Computed values

At the PBE0-D3(BJ)//ωB97X-D3(BJ) level, the gas-phase dissociative electron attachment e⁻ + ICl → I + Cl⁻ (remark: not checked against measurements) shows a thermochemical threshold E_th(0 K) of -1.39 eV. According to r2SCAN-D4//ωB97X-D3(BJ), the gas-phase electron-impact dissociative ionization RhI₄ + e⁻ → RhI₃⁺ (rearranged) + I + 2e⁻ (remark: not checked against measurements; a ground state's spin is unsure) has a thermochemical threshold E_th(0 K) of 10.65 eV. At the B2GP-PLYP-D3(BJ)//ωB97X-D3(BJ) level, the gas-phase dissociative ionization e⁻ + Ru(EtCp)Et → RuEt + EtCp⁺ + 2 e⁻ (remark: not checked against measurements; a species has a lower, rearranged form; a ground state's spin is unsure) shows a thermochemical threshold E_th(0 K) of 12.41 eV. According to ωB97M-V//ωB97X-D3(BJ), the gas-phase dipolar dissociation e⁻ + Co(SiH₃)(CO)₂ → Co(SiH₃)(CO)⁻ + CO⁺ + e⁻ (remark: not checked against measurements; unsure, as CCSD(T) disagrees; a ground state's spin is unsure; spin-contaminated) has a thermochemical threshold E_th(0 K) of 13.61 eV. At the r2SCAN-D4//ωB97X-D3(BJ) level, H⁻ production by DEA to gas-phase HNO₃ with NO₃ as the neutral fragment (parent molecule: nitric acid) (remark: not checked against measurements) shows a thermochemical threshold E_th(0 K) of 3.30 eV. At the ωB97M-V//ωB97X-D3(BJ) level, electron-impact cracking of SiH₂(NCO) gas to SiH₂⁺ + NCO + 2e⁻ (remark: not checked against measurements) shows a thermochemical threshold E_th(0 K) of 12.92 eV. At the r2SCAN-D4//ωB97X-D3(BJ) level, the gas-phase dissociative ionization e⁻ + P(OEt)2 → P(OEt)⁺ + OEt + 2 e⁻ (remark: not checked against measurements; a structure keeps a stray imaginary mode) shows a thermochemical threshold E_th(0 K) of 11.17 eV. According to r2SCAN-D4//ωB97X-D3(BJ), the gas-phase dissociative ionization e⁻ + SiF(OSiH3) → SiF + SiH3O⁺ (rearranged) + 2 e⁻ (remark: not checked against measurements) has a thermochemical threshold E_th(0 K) of 11.84 eV. According to r2SCAN-D4//ωB97X-D3(BJ), the dissociative attachment of a free electron to W(O)H (gas phase, products WO⁻ and H) (remark: not checked against measurements) has a thermochemical threshold E_th(0 K) of 1.93 eV. At the CCSD(T)//ωB97X-D3(BJ) level, the gas-phase dissociative ionization e⁻ + HNMe2 → NHMe + CH3⁺ + 2 e⁻ (parent molecule: dimethylamine) shows a thermochemical threshold E_th(0 K) of 13.22 eV. At the B2GP-PLYP-D3(BJ)//ωB97X-D3(BJ) level, Cl⁻ production by DEA to gas-phase NiCl₂(OH₂) with NiCl(OH₂) as the neutral fragment (remark: not checked against measurements) shows a thermochemical threshold E_th(0 K) of -0.66 eV. At the ωB97M-V//ωB97X-D3(BJ) level, the reaction PtCl(CO)₂(g) + e⁻ → PtCl(CO)⁻(g) + CO(g) (remark: not checked against measurements) shows a thermochemical threshold E_th(0 K) of -2.52 eV. At the ωB97M-V//ωB97X-D3(BJ) level, the gas-phase dissociative electron attachment e⁻ + ZrF4(AsH3) → ZrF4⁻ + AsH3 (remark: not checked against measurements) shows a thermochemical threshold E_th(0 K) of -0.27 eV. At the PBE0-D3(BJ)//ωB97X-D3(BJ) level, the gas-phase ion-pair formation e⁻ + CHClBrI → CHClI⁺ + Br⁻ + e⁻ (remark: not checked against measurements) shows a thermochemical threshold E_th(0 K) of 7.22 eV. According to B2GP-PLYP-D3(BJ)//ωB97X-D3(BJ), TiOI⁺ formation from gas-phase TiOI₂ (e⁻ + TiOI₂ → TiOI⁺ + I + 2e⁻) (remark: not checked against measurements; includes a large, rough spin-orbit shift) has a thermochemical threshold E_th(0 K) of 10.93 eV. At the B2GP-PLYP-D3(BJ)//ωB97X-D3(BJ) level, the process SiF₂(OSiH₃)(g) + e⁻ → SiF(OSiH₃)(g) + F⁺(g) + 2e⁻ (remark: not checked against measurements) shows a thermochemical threshold E_th(0 K) of 21.95 eV. At the CCSD(T)//ωB97X-D3(BJ) level, the gas-phase dissociative ionization e⁻ + GeMe3Br → GeMe2Br + CH3⁺ + 2 e⁻ (remark: not checked against measurements) shows a thermochemical threshold E_th(0 K) of 13.25 eV. According to ωB97M-V//ωB97X-D3(BJ), the gas-phase dissociative electron attachment e⁻ + SrCp2 → SrCp + Cp⁻ (remark: not checked against measurements) has a thermochemical threshold E_th(0 K) of 2.12 eV. According to r2SCAN-D4//ωB97X-D3(BJ), the gas-phase dissociative ionization e⁻ + AsCl2(NEtMe) → AsCl(NEtMe) + Cl⁺ + 2 e⁻ (remark: not checked against measurements) has a thermochemical threshold E_th(0 K) of 16.36 eV. At the ωB97M-V//ωB97X-D3(BJ) level, the gas-phase dissociative ionization e⁻ + BCl2(dmp) → BCl2 + dmp⁺ (rearranged) + 2 e⁻ (dmp: 3-dimethylaminopropyl) (remark: not checked against measurements) shows a thermochemical threshold E_th(0 K) of 10.44 eV. According to B2GP-PLYP-D3(BJ)//ωB97X-D3(BJ), the gas-phase ion-pair formation e⁻ + CaO → Ca⁺ + O⁻ + e⁻ (remark: not checked against measurements) has a thermochemical threshold E_th(0 K) of 8.50 eV. According to r2SCAN-D4//ωB97X-D3(BJ), the gas-phase dipolar dissociation e⁻ + Ni(C₂H₄)(CO) → Ni(C₂H₄)⁻ + CO⁺ + e⁻ (remark: not checked against measurements; the double hybrid and the other functionals disagree) has a thermochemical threshold E_th(0 K) of 15.89 eV. At the PBE0-D3(BJ)//ωB97X-D3(BJ) level, the gas-phase ion-pair formation e⁻ + MoO2Cl(OiPr) → MoO2(OiPr)⁺ + Cl⁻ + e⁻ (remark: not checked against measurements) shows a thermochemical threshold E_th(0 K) of 9.17 eV. According to CCSD(T)//ωB97X-D3(BJ), dissociative electron ionisation of isolated In(O₂CH)₂ (products: In(O₂CH), rearranged O₂CH⁺, 2 e⁻) (remark: not checked against measurements) has a thermochemical threshold E_th(0 K) of 9.70 eV. According to CCSD(T)//ωB97X-D3(BJ), GaH(PH₃)⁺ formation from gas-phase GaH₂(PH₃) (e⁻ + GaH₂(PH₃) → GaH(PH₃)⁺ + H + 2e⁻) (remark: not checked against measurements) has a thermochemical threshold E_th(0 K) of 9.28 eV. At the PBE0-D3(BJ)//ωB97X-D3(BJ) level, the production of NCO⁻ plus AlCl₂ by dissociative attachment of a free electron to vapor-phase AlCl₂(NCO) (remark: not checked against measurements) shows a thermochemical threshold E_th(0 K) of 1.61 eV. According to r2SCAN-D4//ωB97X-D3(BJ), the gas-phase ion-pair formation e⁻ + Mo(CO)(CNMe) → Mo(CNMe)⁻ + CO⁺ + e⁻ (CNMe: methyl isocyanide) (remark: not checked against measurements; a ground state's spin is unsure) has a thermochemical threshold E_th(0 K) of 14.92 eV. According to B2GP-PLYP-D3(BJ)//ωB97X-D3(BJ), the gas-phase dissociative electron attachment e⁻ + ZrCl → Zr + Cl⁻ (remark: not checked against measurements; a ground state's spin is unsure; an atom's spin-orbit lowering may be too small) has a thermochemical threshold E_th(0 K) of 1.11 eV. At the ωB97M-V//ωB97X-D3(BJ) level, the gas-phase dissociative electron attachment e⁻ + PhCF3 → C7H4F3⁻ (SMILES FC(F)(F)c1[c]cccc1) + H (parent molecule: trifluoromethylbenzene) (remark: not checked against measurements) shows a thermochemical threshold E_th(0 K) of 3.09 eV. At the PBE0-D3(BJ)//ωB97X-D3(BJ) level, the gas-phase dissociative ionization e⁻ + RhH(PF3) → RhH⁺ + PF3 + 2 e⁻ (remark: not checked against measurements) shows a thermochemical threshold E_th(0 K) of 10.57 eV. At the PBE0-D3(BJ)//ωB97X-D3(BJ) level, the gas-phase dissociative electron attachment e⁻ + TiCpH2 → TiCpH + H⁻ (remark: not checked against measurements) shows a thermochemical threshold E_th(0 K) of 1.73 eV. At the B2GP-PLYP-D3(BJ)//ωB97X-D3(BJ) level, O⁻ production by DEA to gas-phase BOBr with BBr as the neutral fragment (remark: not checked against measurements) shows a thermochemical threshold E_th(0 K) of 7.01 eV.